formula; system; theory; remark; result
interstitial H atom close to the interface of amorphous Al₂O₃ with single-layer MoS₂; distance to interface 1 = 2.4 Å, in a-Al₂O₃, CN(O) = 1 at q = +1, CN(H) = 1 at q = -1; HSE06+D3(BJ); "one site in one model; its depth differs with its charge"; "total spin magnetic moment (q = +1) 0.00 μ_B; d(H–O), shortest bond of the H atom, q = +1 0.964 Å; IAO partial charge on H (charge state +1) 0.42 e"
C on Si's site with added H near the interface of nitrided SiO2 on the polar faces of 4H-SiC; 0.7 Å into the 4H-SiC from interface 1, the Si face, (0001), of 4H-SiC against nitrided SiO2; HSE06; "one site in one model; the passivant doesn't stay bonded at the defect"; "total spin magnetic moment (q = 0) 1 μ_B; highest Hirshfeld atomic spin density, on C, q = 0 0.49 μ_B"
Ge vacancy near the SiO₂/Si₀.₇₅Ge₀.₂₅(110) interface (Si₀.₇₅Ge₀.₂₅ strained to Si); d = 2.6 Å from interface 2 into Si₀.₇₅Ge₀.₂₅, NN: 4 Si; HSE06; one site in one model; "total spin magnetic moment (q = -2) 0.00 μ_B; d(Si–Si), shortest across the vacancy in the -2 charge state 2.52 Å"
N vacancy near the Si₃N₄-on-Si(001) interface after F addition to the defect; distance from interface 1 into the amorphous Si₃N₄: 2.1 Å; HSE06; "one site in one model; the defect moves or rebonds away from this site"; "total spin magnetic moment (q = 0) 0.00 μ_B; d(F–Si), shortest bond of the F atom, q = 0 1.603 Å; IAO partial charge on F (charge state 0) -0.53 e"